monoclinic Sn₂Ag₂Ni₃Pd (space group Pm), -0.75% (010) biaxial strain by DFT (PBE) → lattice constant a 4.651 Å, lattice constant b 4.514 Å, lattice constant c 5.902 Å, density 9.858 g/cm³, mean distance to the nearest neighbour 2.669 Å, shortest distance from Pd to its first shell of neighbours 2.720 Å
rhombohedral AlLuO₃ (space group R-3c) by MACE-MPA-0 (machine-learned potential) (remark: without LO-TO splitting) → highest zone-center phonon frequency 754 cm⁻¹
MgZn3O4 (space group Cm) by DFT (PBE) → volume 12.4 Å³ per atom
WO3 (space group P-421m) by WC → formation energy -2.24 eV per atom [expt.: WO3 (P21/c): formation enthalpy = -201.45 kcal/mol (298 K, yellow form)]